Simulation summary

formula & system & method & remark & ε(0/-1) − E_VBM, GaN [eV] \\
\hline
H_i at the SiO₂/GaN interface for both polarities of GaN & 4.8 Å from interface 2 toward the GaN bulk, N-polar GaN(000-1) in contact with SiO₂, +1 charge state bonded to 1 N, -1 charge state bonded to 3 Ga & TASK & one site in one model; a metastable level in HSE06; the same calculation in HSE06 missed its lab check & 1.40 \\